First-principles data

Calculations on a Ru atom (bonded to 8 C) of intact adsorbed RuCpEt(CO)2 on Ru(0001) with one hcp-bound O atom per four top-layer Ru atoms (2×2 periodicity) (θ = 0.99 nm⁻²) with PBEsol ΔSCF on r2SCAN+rVV10 geometries (remark: its lab check passed, but had no case like this; at best metastable, as a reacted form is lower; less sure for a transition metal in a compound) yield a BE(Ru 3d5/2) relative to the Fermi edge with single-line experimental calibration of 280.60 eV and a ΔEB(Ru 3d5/2) relative to the substrate line of 0.61 eV. With r2SCAN ΔSCF on r2SCAN+rVV10 geometries, we obtain for a surface Ru atom (bonded to 6 Al and 4 Ru, and to Cl of the adsorbate; 0.1 Å above the adsorbate-free surface's top heavy atom; one of 5 alike) beside reacted TiCl4 (split into Cl3Ti (on Al and Ru) and Cl (on Al and Ru)) on bare RuAl(110) (coverage 1.00 per nm²) (remark: its lab check passed, but had no case like this; its calibration, in a metal, may not carry over; other products may be lower) a BE(Ru 3d5/2) relative to the Fermi edge with single-line experimental calibration of 278.63 eV.